CrRe2MoO12 in P4mm
functional: DFT (PBEsol)
V/N: 13.1 A^3/atom

Zn5S3Se2 in R3m
functional: DFT (PBEsol)
V/N: 20.4 A^3/atom

WC-type molybdenum mononitride in P-6m2
functional: AM05
DOS near EF (about ±0.2 eV): 0.533 states/eV per atom
average vF: 6.394 10⁵ m/s

PbSrNb2O6 in P4/mmm
functional: DFT (PBE)
DOS near EF (about ±0.2 eV): 0.324 states/eV per atom

BaAl2ZrO6 in P4/mmm
functional: rigid-ion Morse (force field)
remark: without LO-TO splitting
highest phonon wavenumber at q = 0 (without LO–TO splitting): 883 cm-1

W2MoReS8 in P3m1, -2.4% biaxial strain in the (0001) plane
functional: PBE+D3(BJ)
strain component in the direction normal to (0001): 1.414 %

ZrGeSi4N8 in R3m
functional: DFT (LDA)
effective mass of electrons: 0.40 m0

KBe2BO3F2 in R32, started as C2
functional: rSCAN
remark: doubtful: it includes the strain energy of another functional's geometry
E − E(R32): -0.010 meV/atom